| Formula | Symmetry | Case | Functional | Remark | Result |
|---|---|---|---|---|---|
| SrAl$_2$Si$_2$ | P$\bar{3}$m1, #164 | Ga substitutional on Si (Ga$_\text{Si}$), substitution level 1/12 | PBEsol | doubtful | mean distance between the dopant and its 4 nearest neighbours 2.569 angstrom |
| GaAlS$_3$ | P$\bar{1}$, #2 | Br substitutional on S (Br$_\text{S}$) (next to 3 Al and 1 Ga), substitution level 1/18 | PBE | - | mean distance between the dopant and its 4 nearest neighbours 2.843 angstrom |
| fluorite-type SrCl$_2$ | Fm$\bar{3}$m, #225 | Se substitutional on Cl (Se$_\text{Cl}$), x_Se = 25% | r²SCAN | - | mean distance between the dopant and its 4 nearest neighbours 3.152 angstrom; ΔV$_{atom}$/V$_{atom}$ 4.643 % |
| Cu2ZnSnS4 | I-42m | Ga substituting for Zn, 1 in 4 | PBE | doubtful | mean distance between the dopant and its 4 nearest neighbours 2.331 angstrom |
| CdMgCl4 | I-4 | Au substituting for Cd, 1 in 5 | PBEsol | doubtful | mean distance between the dopant and its 4 nearest neighbours 2.429 angstrom |
| Si7Ge | P-42m | Ga substituting for Si (site 3 of 3), under +2.4% of biaxial strain in the (001) plane, 1 in 28 | PBEsol | doubtful | mean distance between the dopant and its 4 nearest neighbours 2.415 angstrom |
| NbO | Pm$\bar{3}$m, #221 | Sb substitutional on Nb (Sb$_\text{Nb}$), x_Sb = 16.7% | PBE | - | mean distance between the dopant and its 4 nearest neighbours 2.526 angstrom; ΔV$_{atom}$/V$_{atom}$ 8.574 % |
| Si$_2$CGe | R3m, #160 | P substitutional on C (P$_\text{C}$), substitution level 1/7 | PBEsol | - | mean distance between the dopant and its 4 nearest neighbours 2.370 angstrom |
| Si$_8$C$_7$Ge | Pm, #6 | N substitutional on C (N$_\text{C}$) (site 1 of 7), x_N = 7.14% | PBEsol | - | mean distance between the dopant and its 4 nearest neighbours 1.922 angstrom |
| NiAl2O4 | Fd-3m | Sb substituting for Ni, 1 in 4 | PBEsol | - | mean distance between the dopant and its 4 nearest neighbours 2.099 angstrom; ΔV$_{atom}$/V$_{atom}$ 4.838 % |
| NbC | F$\bar{4}$3m, #216 | Ga substitutional on Nb (Ga$_\text{Nb}$), substitution level 1/16 | PBE | doubtful | mean distance between the dopant and its 4 nearest neighbours 2.083 angstrom |
| Cd$_5$HgSe$_5$Te | P3m1, #156 | Li substitutional on Cd (Li$_\text{Cd}$) (site 4 of 5), substitution level 1/15 | PBEsol | doubtful | mean distance between the dopant and its 4 nearest neighbours 2.557 angstrom |
| LuAlO$_3$ | R32, #155 | P substitutional on O (P$_\text{O}$) (next to 2 Al and 2 Lu), x_P = 16.7% | LDA | - | mean distance between the dopant and its 4 nearest neighbours 2.725 angstrom; ΔV$_{atom}$/V$_{atom}$ 19.28 % |
| Si$_4$GeC$_3$ | P$\bar{4}$3m, #215 | H substitutional on C (H$_\text{C}$), substitution level 1/12 | PBEsol | - | mean distance between the dopant and its 4 nearest neighbours 2.231 angstrom; ΔV$_{atom}$/V$_{atom}$ -0.408 % |
| CdHgPCl | Pmm2, #25 | Te substitutional on P (Te$_\text{P}$), x_Te = 25% | rev-vdW-DF2 | - | mean distance between the dopant and its 4 nearest neighbours 2.888 angstrom; ΔV$_{atom}$/V$_{atom}$ -1.280 % |
| zinc-blende GeC | F-43m | Ga substituting for Ge, 1 in 16 | r²SCAN | doubtful | mean distance between the dopant and its 4 nearest neighbours 2.021 angstrom |
| ZnSnSb$_2$ | I$\bar{4}$2d, #122 | S substitutional on Sb (S$_\text{Sb}$), substitution level 1/16 | r²SCAN | - | mean distance between the dopant and its 4 nearest neighbours 2.584 angstrom; ΔV$_{atom}$/V$_{atom}$ -1.025 % |
| Ag2ZnSiO4 | Pc | Ge substituting for Si, 1 in 4 | r²SCAN | doubtful: two programs disagree under PBEsol | mean distance between the dopant and its 4 nearest neighbours 1.763 angstrom |